Simulation summary

formula  space group  functional  mean interlayer distance [Å]
monoclinic ordered Zr0.5Ti0.5PCl  Pm, monoclinic  r2SCAN+D3(BJ)  5.981
monoclinic Ni3VTe8  C2/m, monoclinic  rVV10  5.681
monoclinic MoNbS4  Cm, monoclinic  PBE+D3(BJ)  5.831
monoclinic ordered WS1.5Se0.5  Pm, monoclinic  PBE+D3(BJ)  6.139